At the HSE06@PBE level, Mg2HfSiO6 (space group R3) (+1.2% uniaxial strain along [0001]) shows a theoretical E_g^dir of 6.677 eV.
At the PBEsol+D3 level, aluminum gallium arsenide (Al2GaAs3) (space group I-4m2) shows a lowest zone-centre optic mode frequency (negative when imaginary) of 76.89 cm^-1.